Simulation summary

| Formula | Space group | measured | Method | Formation energy [eV per atom] |
|---|---|---|---|---|
| MnRuGe | P-62m | - | r2SCAN meta-GGA | -0.3 |
| Ag₂BiAlS₄ | #31 | - | r2SCAN meta-GGA | -0.6 |
| PtAlSi | F-43m | - | r2SCAN meta-GGA | -0.8 |
| C₁₂H₈Br₂CoN₄ | #58 | - | r2SCAN+rVV10 | 0.0 |
| Au5Sn | Cmmm | Au5Sn (ζ′, hcp, R32): formation enthalpy = -34.8 kJ/mol | r2SCAN meta-GGA | 0.0 |
| gallium (Ga) | #2 | - | r2SCAN meta-GGA | 0.1 |
| Ba2Au5Ga | I4mm | - | r2SCAN meta-GGA | -0.6 |
| Pd₂PtGe₄ | #12 | - | r2SCAN meta-GGA | -0.3 |